DFT results

formula; system; method; Hirshfeld Nα − Nβ for the C atom bearing no H; CH2 group Hirshfeld spin population
gaseous CH2FCF2; name: 1,1,2-trifluoroethyl radical; ωB97X-D3(BJ); 0.65; 0.08